First-principles data

EtOH adsorbed on bare tetragonal SrTiO3(001), TiO2-ended, molecular adsorbate, areal density 0.83 nm⁻² / r²SCAN+rVV10 (remark: the real surface's reconstruction is left out) / Bader charge on the adsorbate (net, positive for electron loss): 0.04 e / adsorption-induced vacuum level shift: -0.43 eV
C2H4 on the bare (110) surface of rutile TiO2, molecular adsorbate, areal density 0.87 nm⁻² / RPBE-D3//r²SCAN+rVV10 (remark: depends on the slab's thickness) / adsorption energy (negative if bound): -0.59 eV
hydroxylated monoclinic ZrO2(001), with 7.5 bridging OH per nm², after replacing 5.6 OH per nm² by Br, 1.07 nm² cell / HSE06//r²SCAN+rVV10 / change in vacuum level on surface modification, aligned to the potential in the slab interior: 1.52 eV
4H-SiC, Pt(Si) defect, 4H polytype, charge -2, spin 1, on the hexagonal site of Si, about C3v symmetry, nucleus: Pt with 4 C at 2.09 to 2.13 Å, part of the defect and with the most spin / hybrid DFT (HSE06) (remark: transition-metal guests' couplings missed their lab check; the ground state is unsure; much of the isotropic part may be the PAW potential's error; the orbital term is left out, and may be large) / smallest-magnitude principal ¹⁹⁵Pt HFCC: -297 MHz / ¹⁹⁵Pt hyperfine A-tensor eigenvalue of intermediate magnitude: -297 MHz / ¹⁹⁵Pt principal hyperfine coupling constant (largest in magnitude): -778 MHz / core contribution to the ¹⁹⁵Pt Fermi-contact term (A1c): -506 MHz